We ran hybrid DFT (HSE06) on orthorhombic CuLaSrTeSe2 (Cmcm, orthorhombic) and found that its calculated least direct gap is 1.81 eV, its calculated band gap with spin-orbit coupling is 1.63 eV and its calculated least direct gap with spin-orbit coupling is 1.71 eV.

We ran hybrid DFT (HSE06) on monoclinic TiHo4O4Se4 (C2/m, monoclinic) (remark: 4f levels left out) and found that its calculated least direct gap is 1.22 eV.